Calculated properties

Formula; Symmetry; System; Method; Result; experimental value
Co3NiN; Pm-3m; -; PBE; "density 8.06 g/cm³; energy above the convex hull of competing phases 80 meV atom⁻¹; cohesive energy per atom 4.96 eV per atom; density of states at the Fermi energy 1.18 per eV per atom"; -
ScOs2; Fd-3m; -; r2SCAN; "density 14.22 g/cm³; energy above the convex hull of competing phases 74 meV atom⁻¹; cohesive energy per atom 7.10 eV per atom; density of states at the Fermi energy 0.99 per eV per atom"; -
CaCdGe; P63mc; -; PBE; "density 5.22 g/cm³; energy above the convex hull of competing phases 21 meV atom⁻¹; cohesive energy per atom 2.61 eV per atom; density of states at the Fermi energy 0.06 per eV per atom"; -
HgFe2VO6; P-1; -; r2SCAN+U; "density 4.69 g/cm³; energy above the convex hull of competing phases 71 meV atom⁻¹"; -
Ni2MnSe3; P63/mmc; -; r2SCAN+rVV10; "density 6.67 g/cm³; energy above the convex hull of competing phases 5 meV atom⁻¹; cohesive energy per atom 4.11 eV per atom"; -
ZrAsTe; Immm; -; r2SCAN+rVV10; "density 6.85 g/cm³; energy above the convex hull of competing phases -13 meV atom⁻¹; cohesive energy per atom 4.89 eV per atom; density of states at the Fermi energy 0.11 per eV per atom"; -
MnMoO4; F-43m; -; r2SCAN; "density 2.20 g/cm³; energy above the convex hull of competing phases 83 meV atom⁻¹; cohesive energy per atom 5.45 eV per atom"; MnMoO4 (monoclinic, C2/m): density = 4.05 g/cm³ (298 K)
Mn2TeO6; P42/mnm; -; r2SCAN+U; density 5.61 g/cm³; density = 5.69 g/cm³ (trirutile, powder, 293 K, pycnometry)
CsNa2AuO2; Pnnm; -; r2SCAN; "density 5.66 g/cm³; energy above the convex hull of competing phases -2 meV atom⁻¹; cohesive energy per atom 3.17 eV per atom"; -
Eu2ZnH4Br2; C2; -; r2SCAN; "density 4.84 g/cm³; energy above the convex hull of competing phases 44 meV atom⁻¹; cohesive energy per atom 2.99 eV per atom"; -
Cr3S4; I41/amd; -; r2SCAN; "density 3.71 g/cm³; energy above the convex hull of competing phases 20 meV atom⁻¹; cohesive energy per atom 4.18 eV per atom; density of states at the Fermi energy 0.33 per eV per atom"; Cr3S4 (brezinaite, C2/m): density = 4.12 g/cm³
RbPdBr3; Pm-3m; -; r2SCAN; "density 5.03 g/cm³; energy above the convex hull of competing phases 11 meV atom⁻¹; cohesive energy per atom 2.84 eV per atom; density of states at the Fermi energy 0.24 per eV per atom"; -
KMnBr3; Pnma; -; r2SCAN+rVV10; "density 3.98 g/cm³; energy above the convex hull of competing phases -17 meV atom⁻¹; cohesive energy per atom 3.31 eV per atom"; density = 3.85 g/cm³ (NH4CdCl3 type, powder, 298 K, pycnometry)
ThPtGe; P63/mmc; -; r2SCAN; "density 12.66 g/cm³; energy above the convex hull of competing phases 12 meV atom⁻¹; cohesive energy per atom 6.36 eV per atom; density of states at the Fermi energy 0.40 per eV per atom"; -
UTc2Sb; Fm-3m; -; PBE; "density 12.50 g/cm³; energy above the convex hull of competing phases 91 meV atom⁻¹; cohesive energy per atom 5.74 eV per atom; density of states at the Fermi energy 1.69 per eV per atom"; -
LiBaP7; R3m; -; r2SCAN; "density 2.44 g/cm³; energy above the convex hull of competing phases 112 meV atom⁻¹; cohesive energy per atom 3.48 eV per atom"; -
KFe4AsTe3; Amm2; -; r2SCAN+rVV10; "density 4.97 g/cm³; energy above the convex hull of competing phases 50 meV atom⁻¹; cohesive energy per atom 3.74 eV per atom"; -
Pb(AsF6)F; P-1; -; r2SCAN; "density 5.80 g/cm³; energy above the convex hull of competing phases -116 meV atom⁻¹; cohesive energy per atom 3.76 eV per atom"; -
CaHo2ZrN4; Fmm2; -; r2SCAN; "density 7.72 g/cm³; energy above the convex hull of competing phases 33 meV atom⁻¹"; -
Cu2ZnO4; I41/amd; -; r2SCAN; "density 5.57 g/cm³; energy above the convex hull of competing phases 36 meV atom⁻¹; cohesive energy per atom 3.84 eV per atom"; -
InTaF6; Fm-3m; -; PBE; "density 3.17 g/cm³; energy above the convex hull of competing phases -101 meV atom⁻¹; cohesive energy per atom 5.12 eV per atom"; -
ZnSO4; P-421c; no spin; r2SCAN; "density 2.44 g/cm³; cohesive energy per atom 4.16 eV per atom"; ZnSO4 (Pnma): density = 3.8 g/cm³, cohesive energy = 2389 kJ/mol (atomisation enthalpy at 298 K)
beta-lithium metatitanate; -; -; r2SCAN+U; "density 3.44 g/cm³; energy above the convex hull of competing phases -55 meV atom⁻¹"; density = 3.42 g/cm³
PaCu2Ge2; C2/m; -; r2SCAN; "density 9.88 g/cm³; cohesive energy per atom 4.72 eV per atom; density of states at the Fermi energy 0.356 per eV per atom"; -